Computed values

crystal & symmetry & case & functional & average electron effective mass [m₀] \\
\hline
chalcopyrite copper aluminium diselenide & I$\bar{4}$2d, tetragonal & ε_[001] = +1%, uniaxial & HSE06 & 0.16 \\
BaB$_2$GeO$_6$ & R$\bar{3}$, rhombohedral & - & SCAN+rVV10 & 1.12 \\